First-principles data

Compound; Space group; Method; Remark; Formation energy [eV/atom]
Ba2AuN (barium gold nitride); R-3m, No. 166; MACE-MPA-0+D3(BJ) (machine-learned potential); -; -0.56
Sn2Ge3C; Imm2, No. 44; MS0; doubtful: it includes the strain energy of another functional's geometry; 0.46
Co10Ni5Pt intermetallic; Immm, No. 71; DFT-r2SCAN; -; -0.03
MoNi5 intermetallic; P-62m, No. 189; DFT-r2SCAN; -; 0.01